Computed values

Compound & Case & Theory & Remark & Result \\
\hline
α-cristobalite SiO2(101) with 2.4 OSiMe3 and 2.4 OH per nm² & C atom (bonded to H, O and 2 C) of intact adsorbed AlMe2(OiPr), coverage 0.61 per nm² & r2SCAN ΔSCF on r2SCAN+rVV10 geometries & not checked against measurements; one of several forms of this termination & core-level C 1s binding-energy shift (relative to C bonded to H, O and 2 C in gaseous AlMe2(OiPr)) -1.52 eV; initial-state part of the C 1s shift (relative to C bonded to H, O and 2 C in gaseous AlMe2(OiPr)) -0.72 eV; final-state (screening) part of the C 1s shift (relative to C bonded to H, O and 2 C in gaseous AlMe2(OiPr)) -0.80 eV \\
gas-phase electron-impact dissociative ionization e + SiClBr$_{2}$I → SiClBr$_{2}$⁺ + I + 2e & - & ωB97M-V//ωB97X-D3(BJ) & not checked against measurements & thermochemical threshold energy at 0 K 10.58 eV \\